DFT results

crystal	space group	functional	remark	excess enthalpy over a mechanical mixture of I4mm SrZn2GaGe and I4mm SrZn2GaPb [meV/atom]
Sr3Zn6Ga3PbGe2	Fmm2	MS-PBEl	doubtful: it includes the strain energy of another functional's geometry	1.736